{"compound": "monoclinic Mg2HgZn3S6", "space_group": "Cm", "system": "neutral vacancy on the zinc sublattice (site 3 of 3), relative to the pure elements, supercell of 36 atoms", "method": "HSE06", "E_form [eV]": 4.2}